Formula & System & Functional & Remark & A$_{iso}$(³¹P) [MHz] & b(³¹P) (A∥ = a + 2b) [MHz] \\
\hline
cubic gallium monophosphide & technetium-for-gallium substitution, charge -1, spin 1/2, about C3v symmetry, nucleus: P with 1 Tc at 2.29 Å and 3 Ga at 2.34 to 2.37 Å, 2.29 Å from the atom with the most spin, mean of 3 alike & DD-PBE0 on HSE06 geometries & the isotropic part lacks core polarization & -31.4 & 0.47 \\